I2 stacking fault on the (0001) plane of a chemically disordered hcp Ru0.917Al0.083 alloy, neglecting segregation / r2SCAN (remark: rough) / dilation normal to the fault plane: 0.07 Å
dehydrated amorphous SiO2 with strained, exposed Si sites and 1.4 free OH/nm², N atom (in C9H17N2Zr; bonded to 2 C and Zr; N-C 1.44 to 1.46 Å, N-Zr 2.05 Å) of reacted ZrCp(NMe2)3 (split into C9H17N2Zr (on O) and C2H6N (on Si)), coverage 0.69 × 10¹⁴ cm⁻² / r²SCAN on r²SCAN+rVV10 geometries (remark: one small patch, and a learned potential made the glass; the surface is metastable, as it has a lower form; other products may be lower) / ground-state Bader charge of N: -1.28 e / QTAIM charge of N in the presence of the core hole, including the hole's charge: -1.21 e / core-hole-induced increase in the adsorbate's Bader electron count (overestimates CT): 0.11